## In1 N5 Sc2 Y2 in No. 139, (110)-oriented surface, film thickness 7.1 Å
PBE results
electron affinity χ: 2.92 eV

## Ba1 Ca1 Ga4 P4 in No. 164, (11-20)-oriented surface, film thickness 5.9 Å
revPBE results
DOS near E_F (about ±0.2 eV): 0.388 states/eV per atom

## Cu1 O2 Sn1 in No. 99
PBE+D3(BJ) results
DOS near E_F (about ±0.2 eV): 0.461 states/eV per atom
mean Fermi speed: 3.223 10⁵ m/s

## Ge1 Sb2 Se2 Te2, point defect V_Se^0 (next to 3 Sb) in a sheet, 28-site supercell
LAK results
remark: doubtful
electron affinity χ: 5.61 eV